Q: What does DD-PBE0 on HSE06 geometries give for a pair made of a gallium dopant on a germanium site and a vacancy on the oxygen sublattice in rutile GeO₂ (charge 0, spin 1/2, about Cs symmetry, nucleus: Ge with 6 O at 1.88 to 1.90 Å, 3.41 Å from the atom with the most spin) (remark: this charge is never the stable one; the isotropic part lacks core polarization)?
A: The isotropic hyperfine coupling A_iso of the ⁷³Ge nucleus is -37.6 MHz and the anisotropic ⁷³Ge hyperfine coupling constant b (A∥ = a + 2b) is -1.24 MHz.

Task: estimate the r²SCAN result for WC in P6̄m2 (WC-type structure, in tension along [0001], other stresses relaxed).
Answer: length of the most stretched W–C bond at 12.5% tensile strain 2.295 Å

Task: estimate the r²SCAN result for Sb on La's site in hexagonal La2O3 in P-3m1 (net spin 0 μB at charge +2 and 1 μB at charge +1, in a metastable form at charge +2) (remark: one charge is never the lowest (negative U)).
Answer: configuration coordinate displacement ΔQ for the +2/+1 transition 3.75 amu^½ Å and maximum ionic displacement between the +2 and +1 charge states 0.31 Å

Task: estimate the r2SCAN+rVV10 result for one Pb atom on free-standing monolayer GaSe with one Se vacancy in the upper face (remark: this method missed its lab check; may not be converged).
Answer: Eb at the lowest-energy site, relative to the free atom (positive = bound) 2.70 eV, ETS − E_free atom for penetration through the sheet 0.05 eV, energy relative to bulk Pb at its deepest site 0.40 eV, transition-state energy of through-layer migration, bulk lead as reference 3.15 eV, ΔE at the most stable site, relative to an adatom on the defect-free sheet -1.92 eV and relative energy of the pass-through transition state (zero: adatom on pristine sheet) 0.83 eV

Task: estimate the GGA-PBEsol result for the band of the antisymmetric Mo-Cl stretch of Cl bonded to Mo and Rh (one mode per cell) at the reacting site after the step MoCl5 → MoCl4* + Cl* on pristine Rh(111) (1.0 nm² cell) (remark: not checked against measurements; the product may have lower forms).
Answer: surface-normal component of the infrared intensity per cell 0.4 km/mol

Q: What does r2SCAN+rVV10 give for the reaction O-H* + O-Cu(dmap)* → (O)2Cu* + Hdmap (later ligand exchange; following O-H* + Cu(dmap)2 → O-Cu(dmap)* + Hdmap; the grafted Cu is bonded to one O of the surface; dmap = 1-dimethylamino-2-propoxo) on amorphous SiO₂ with a surface OH concentration of 4.1 per nm² (1.45 nm² cell) (remark: may be largely strain; one patch of a glass that a learned potential made)?
A: The product-state bond length of the newly formed Cu–O bond is 1.75 Å.

Q: What does HSE06 ΔSCF give for a Si atom (bonded to 1 P at 2.29 Å and 3 Si at 2.34 to 2.41 Å; bonded to the added P; 1.9 Å into the Si from the interface) at a Si dangling bond (backed by three Si, a model of the Pb1 centre) with P in place of the Si (charge 0; 0.6 Å into the Si from the interface) in a stack of SiO2 on Si(001) (remark: atoms' shifts narrowly missed their lab check; one small model of the interface; the frozen core made Si's shifts 12% too large in test molecules)?
A: The change in the same atom's Si 2p binding energy on introducing the defect is 0.38 eV.

Task: estimate the r²SCAN result for anatase TiO₂ (I41/amd) with Cl at 0.781% of the O positions and a dopant density of 4.6 × 10²⁰ /cm³ (periodic array of neutral dopants, at the undoped r2SCAN lattice, site symmetry m, no spin-orbit coupling) (remark: not checked against measurements; another form is close in energy, and other methods may prefer it).
Answer: Fermi energy measured from the bottom of the conduction band 0.204 eV

Task: estimate the harmonic transition-state theory on r2SCAN+rVV10//rev-vdW-DF2 result for the elementary step CHCHCHCHCCHCH* → CHCHCHCHC* + C₂H₂* over Al/Cu-terminated η2-CuAl(001) with lattice axes ordered b < c < a (remark: the same calculation in rev-vdW-DF2 missed its lab check on barriers; the surface itself rearranges; only an estimate, as no saddle converged).
Answer: log10 of the forward rate coefficient in s⁻¹ at 200 °C -4.8, log10 of the forward rate coefficient in s⁻¹ at 300 °C -1.6, log10 of the forward rate coefficient in s⁻¹ at 400 °C 0.7 and log₁₀(k_−1/s⁻¹), reverse step, per site with θ = 1 for each reacting adsorbate, T = 300 °C 1.4

Task: estimate the RPBE + harmonic transition-state theory on rescaled rev-vdW-DF2 geometries and vibrations result for outward diffusion of boron at the ferromagnetic Ni(111) surface (2.1 B atoms/nm², from its most stable site up to 2.15 Å deep to that on the surface) (remark: not checked against measurements).
Answer: log10 k (k in s⁻¹) at 200 °C -1.9, log10 k (k in s⁻¹) at 300 °C 0.8 and log10 k (k in s⁻¹) at 400 °C 2.6

Q: What does HSE give for an In vacancy near the interface of Al2O3 on As-terminated In0.5Ga0.5As(001) (5.4 Å into the In0.5Ga0.5As from interface 2, the lower As-terminated (001) face of In0.5Ga0.5As against Al2O3, at a site bonded to 4 As) (remark: one site in one model; the defect moves or rebonds away from this site; this method missed its lab check)?
A: The A_iso(115In) of the atom with the highest spin population, q = +2 is 5003.3 MHz.

Q: What does HISS + one-dimensional multiphonon theory with HSE06 coupling give for a pair made of hydrogen in an interstitial position and an oxygen self-interstitial in monoclinic HfO₂ in P2₁/c (net spin 1 μB at charge 0 and 0 μB at charge -1) (remark: one charge is never the lowest (negative U); the host also self-traps holes; from an extrapolated curve; near or past the s-wave limit, so it only shows fast capture; such values missed their lab check badly, and real capture can be far faster)?
A: The direct nonradiative multiphonon hole capture cross section at T = 300 K, initial charge state -1 is 1.4e-14 cm².

Q: What does r2SCAN-D4//ωB97X-D3(BJ) give for the gas-phase silylation MoH2(EtCp)2 + SiH4 → MoH(EtCp)2(SiH3) + H2 (remark: not checked against measurements)?
A: The activation enthalpy at 298 K relative to the separated reactants on the singlet surface is 178.1 kJ/mol.

Q: What does r²SCAN give for an O atom (bonded to 2 Ga and 1 Zn; 3.95 Å from the defect) at interstitial H (charge -1; as H on metal; nearest metals Ga at 1.5 Å, Zn at 2.2 Å, Ga at 2.7 Å, Ga at 3.2 Å and Zn at 3.7 Å) in amorphous Ga-Zn mixed oxide with a molar Ga-to-Zn ratio of 2:1 (remark: such values missed their lab check; a learned potential made the glass; usually not the lowest form at this charge)?
A: The ¹⁷O C_Q is -4.99 MHz and the electric-field-gradient (EFG) asymmetry η is 0.85.

Q: What does PBEsol ΔSCF on r2SCAN+rVV10 geometries give for a C atom (in C5H5; bonded to H and 2 C, and to Pd of the surface; one of 5 alike) of reacted MgCp2 (split into C5H5Mg (on Pd) and C5H5 (on Pd)) on bare Pd(111) surface (coverage 0.95 per nm²) (remark: its lab check passed, but had no case like this; other products may be lower)?
A: The C 1s core-level binding energy (CLBE, Fermi-level reference, aligned to one measured peak) is 284.17 eV.

Q: What does optB88-vdW//rev-vdW-DF2 give for CH₃OH* → CH₃O* + H* on EtCp-precovered Mo(110) (2.3 EtCp/nm²) (1.75 nm² cell) (remark: the same calculation in rev-vdW-DF2 missed its lab check on clean surfaces' barriers)?
A: The Ea from the adsorbed reactant is 0.43 eV, the reverse activation barrier from the separately adsorbed products is 1.90 eV and the transition-state energy relative to the gas-phase reactant is -0.13 eV.

Task: estimate the r2SCAN ΔSCF result for a pair made of a gallium dopant on an aluminum site and a zirconium dopant on an aluminum site in α-Al₂O₃ (charge -1, atom: O with 2 Al at 1.77 Å and 1 Zr at 2.05 Å, 2.1 Å from the defect) (remark: such values missed their lab check).
Answer: O 1s core-level shift relative to the perfect crystal -1.67 eV, initial-state contribution to the O 1s core-level shift relative to the perfect crystal -1.31 eV and final-state contribution to the O 1s core-level shift relative to the perfect crystal -0.36 eV

Task: estimate the HSE result for an O vacancy with added S near the interface of amorphous HfO2 on amorphous In3GaZn2O8 (0.1 Å into the amorphous HfO2 from interface 1) (remark: one site in one model; one charge is only metastable; the glass itself may hold the carrier; the defect moves or rebonds away from this site; includes a wider rearrangement of the stack; its depth differs with its charge; this method missed its lab check).
Answer: thermodynamic transition level ε(+4/+3) relative to the valence band maximum of amorphous In₃GaZn₂O₈ 2.27 eV

Q: What does rev-vdW-DF2//r2SCAN+rVV10 give for the reaction H2 → H* + H* (dissociative adsorption) on pristine Au(111) surface (1.16 nm² cell) (remark: not checked against measurements)?
A: The adsorption energy prior to reaction, negative for binding is -0.04 eV and the reaction energy from separated reactants to product is 0.34 eV.

Task: estimate the TASK on r2SCAN+rVV10 geometries result for a shorted capacitor of polar (Pca21) ZrO2 (001) between Zr(0001) electrodes (8 cation planes thick, hcp Zr strained to fit the film, abrupt single-domain model, polarization counted from cubic fluorite) (remark: not checked against measurements; the electrode is strained by up to 6.2%; an electrode reconstructed).
Answer: internal electric field along the film normal (positive along the polarization) -1.2 MV/cm

Task: estimate the rev-vdW-DF2 result for the transition state for diffusion of F into the Si/Ti-terminated C54-TiSi2(131) surface (axes a < b < c, the most weakly bound atom of an adsorbed layer of 9.5 F atoms/nm² (7 per cell), with the others left on the surface, between its most stable site on the surface and that up to 2.15 Å deep) (remark: rough, as the saddle is mainly a motion of other atoms; the saddle leads to a state with another adatom moved).
Answer: ν⊥(F) (lower of two modes perpendicular to the path, fixed host) 307 cm-1 and vibrational wavenumber of F in the frozen host (upper of two modes normal to the path) 428 cm-1

Task: estimate the HSE result for interstitial O near SiO₂ on polar Al₀.₂₅Ga₀.₇₅N faces (2.4 Å into the Al0.25Ga0.75N from interface 2, the N face, (000-1), of Al0.25Ga0.75N against SiO2, bonded to 2 Al + 2 Ga at charge +2, bonded to 2 Al + 1 Ga at charge -2) (remark: one site in one model; a metastable level; this method missed its lab check; includes rebonding).
Answer: ET,vert(-1→0) − EV(Al₀.₂₅Ga₀.₇₅N) 0.36 eV, structural relaxation energy after vertical charging, q = -1 to q = 0 2.63 eV and configuration coordinate displacement ΔQ for the 0/-1 transition 10.6 amu^½ Å

Q: What does r2SCAN+rVV10 give for the band of the bend of SiH bonded to three Si (2 modes per cell) at the reacting site before the step Si-H* + HfCl4 → Si-HfCl3* + HCl on Si(111), with one H on each top Si atom (1.2 nm² cell) (remark: not checked against measurements)?
A: The surface-normal component of the infrared intensity per cell is 0.0 km/mol.

Q: What does PBEsol ΔSCF on r2SCAN geometries give for a pair made of a gallium dopant on an aluminum site and a nitrogen self-interstitial in wurtzite AlN (charge -3, atom: Al with 5 N at 1.85 to 2.06 Å, 2.0 Å from the defect) (remark: such values missed their lab check, which had only other elements)?
A: The Al 2p core-level shift relative to the perfect crystal is -1.91 eV.

Q: What does DD-r2SCAN give for a pair made of a magnesium dopant on a zinc site and fluorine in an interstitial position in InGaZnO₄ in P2/m (with its cations ordered, net spin 2 μB at charge +1 and 1 μB at charge 0, in a metastable form at charge 0) (remark: the same atoms are lower as another defect; the spin is unsure)?
A: The (0/+1) CTL above the VBM is 1.05 eV and the donor ionization energy (0/+1) is 3.03 eV.

Task: estimate the r2SCAN+rVV10 result for antipolar orthorhombic (Pbca) ZrO2 with Eu on 12.5% of the cation sites and compensating vacancies on 3.12% of the O sites (stress-free, one quasi-random Zr28Eu4O62 cell) (remark: not checked against measurements).
Answer: minimum pseudocubic lattice parameter 5.110 Å, second-longest pseudocubic lattice parameter 5.158 Å and pseudocubic long-axis length 5.251 Å

Q: What does r2SCAN+rVV10//rev-vdW-DF2 give for the reaction SiHCl3* → SiHCl2* + Cl* on Si-terminated tetragonal MoSi2(112) precovered with 3.6 (Cp) per nm² (1.65 nm² cell) (remark: the same calculation in rev-vdW-DF2 missed its lab check on clean surfaces' barriers; the layer rearranges into a higher form than its reference, and a lower one may exist; the barrier may be too high, as the path starts above the reactants' lowest state; the search may have missed a lower arrangement of the layer; DFT didn't follow the whole path)?
A: The reverse activation barrier from the separately adsorbed products is 1.80 eV.

Task: estimate the harmonic transition-state theory on RPBE//rev-vdW-DF2 result for Al(CH₃)₂Cl* → Al(CH₃)₂* + Cl* on I-precovered Al/Sc-terminated Al₃Sc(111) (5.2 I/nm²) (1.16 nm² cell) (remark: the saddle has no imaginary mode on a rigid slab; any barrier to entering the layer is left out; may be too fast, as any rise to the separated fragments isn't counted).
Answer: log₁₀ of the reaction probability per gas-surface collision at 300 °C, without blocking by the layer -10.6

Q: What does rev-vdW-DF2 give for the reaction Co(iPr-dad)2* → Co(CH3CH(CH3)NCHCNCH(CH3)CH3)(iPr-dad)* + H* on Co/Si-terminated CoSi2(110) (iPr-dad: 1,4-diisopropyl-1,4-diazabutadiene)?
A: The C–H distance in the transition state, breaking bond is 1.54 Å, the abs(ν_imag) at the TS, rigid slab is 1021 cm-1, the net atomic Bader charges summed over the adsorbate in the transition state is -0.72 e and the ZPVE correction to the forward barrier height is -0.19 eV.

Q: What does rev-vdW-DF2 give for a bilayer of MoSSe (Se-Mo-S from the bottom) on MoSSe (S-Mo-Se from the bottom) sliding from AbA BcB to AbA CaC stacking (at -2% biaxial strain, sites lettered from the bottom, anions in capitals) (remark: not checked against measurements; sensitive to the choice of valence shells)?
A: The layer-layer binding energy is 22.59 meV/Å², the sliding barrier ΔE is 13.68 meV per unit cell, the sliding energy barrier per unit area is 1.578 meV/Å² and the maximum lateral force per unit area during interlayer sliding is 437 MPa.

Task: estimate the r²SCAN result for P trapped at a vacancy of Ta in TaSi₂ in P6₂22 (P next to 7 Si and 2 Ta) (remark: not checked against measurements).
Answer: interstitial P–vacancy binding energy without zero-point correction (positive = attractive) 2.83 eV and Eb of interstitial P to the vacancy (with ZPE, Eb > 0 for attraction) 2.86 eV

Task: estimate the r²SCAN result for vacancy-mediated migration of gold in NiSi₂ in Fm3̄m (on Si's site, paired with a vacancy of Si) (remark: not checked against measurements; activation energies built on it missed their lab check).
Answer: migration energy for three-dimensional diffusion 1.42 eV and highest saddle-point energy for solute jumps, relative to the most stable solute–vacancy pair 1.42 eV